{"formula": "In2Ba4P", "sg": "I4/mmm, No. 139", "xc": "r²SCAN", "wavelength of the reflectance dip [nm]": 610, "minimum reflectance of the dip [%]": 32}